| Formula | System | Functional | Remark | Result |
|---|---|---|---|---|
| bare Cu(100) | ordered monolayer of the amine C4H11N (R-NH2 → RNH2*, R = butyl), 4.51 molecules per nm², 2 per cell | rev-vdW-DF2 | not every molecule is bonded to the surface | number of gauche defects in the chains 0 per cell; average number of bonds between adsorbate and surface, N$_{b}$ 0.5 per molecule; molecule–substrate bond length d(N–Cu) 2.10 Å |
| clean (001) surface of monoclinic HfO$_{2}$ | ordered monolayer of the phosphonic acid C11H25O4P (R-PO(OH)2 → RPO3H* + H*, R = 11-hydroxyundecyl, H* on a surface anion), surface density 3.79 molecules per nm², 1 in each cell | rev-vdW-DF2 | includes a rearrangement of the surface | number of gauche defects in the chains 0 per cell; average number of bonds between adsorbate and surface, N$_{b}$ 3 per molecule; mean bond length between adsorbate O and surface Hf 2.28 Å |
| pristine Co(0001) | ordered monolayer of the phosphonic acid C4H11O3P (R-PO(OH)2 → RPO3* + H2, R = butyl), surface density 3.17 molecules per nm², 1 in each cell | rev-vdW-DF2 | - | number of gauche defects in the chains 0 per cell; average number of bonds between adsorbate and surface, N$_{b}$ 6 per molecule; mean bond length between adsorbate O and surface Co 2.14 Å |